Simulation summary

Calculations on the adsorbed product of the step O-Si(SiCl3)Cl2* + H2O → O-Si(SiCl3)Cl(OH)* + HCl (earlier: Si2Cl6 binds at O-H and loses Cl as HCl; SiCl3 = trichlorosilyl) on a-SiO2 functionalized with OH at 4.1 groups/nm² (surface coverage 0.69 nm⁻²) with r2SCAN on r2SCAN+rVV10 geometries (remark: one small patch, and a learned potential made the glass; the surface is metastable, as it has a lower form; the product may have lower forms) yield a shift of the vacuum level by the adsorbate (relative to the adsorbate-free surface) of 0.30 eV.

Calculations on intact adsorbed hexafluoroacetylacetone (enol) on clean (0001)-oriented α-Al2O3 surface (surface coverage 0.73 nm⁻²) with r2SCAN on r2SCAN+rVV10 geometries (remark: at best metastable, as a reacted form is lower; a bond of the surface opens) yield a shift of the vacuum level by the adsorbate (relative to the adsorbate-free surface) of 0.01 eV.

With r2SCAN on r2SCAN+rVV10 geometries, we obtain for the adsorbed product of the step O-H* + O-Hf(NEtMe)3* → (O)2Hf(NEtMe)2* + HNEtMe (earlier: Hf(NEtMe)4 binds at O-H and loses NEtMe as HNEtMe) on hydroxylated monoclinic HfO2 (001) facet with 7.6 μ-OH groups per nm² (surface coverage 0.95 nm⁻²) (remark: the product may have lower forms) a shift of the vacuum level by the adsorbate (relative to the adsorbate-free surface) of -0.61 eV.

With r2SCAN on r2SCAN+rVV10 geometries, we obtain for intact adsorbed TaF5 on hydrogen-passivated Si(100)-2×1 surface with a single H on every dimer atom (surface coverage 0.85 nm⁻²) a shift of the vacuum level by the adsorbate (relative to the adsorbate-free surface) of 0.38 eV.

Calculations on the adsorbed product of the step N-Hf(NH2)(NMe2)2* + NH3 → N-Hf(NH2)2(NMe2)* + HNMe2 (earlier: Hf(NMe2)4 binds at N-H and loses NMe2 as HNMe2, then NH3 replaces the grafted group's NMe2 with NH2, releasing HNMe2) on (0001) face of beta-Si3N4 bearing 6.0 NH2 and 6.0 NH species per square nanometre (surface coverage 0.67 nm⁻²) with r2SCAN on r2SCAN+rVV10 geometries (remark: the product may have lower forms) yield a shift of the vacuum level by the adsorbate (relative to the adsorbate-free surface) of 0.62 eV.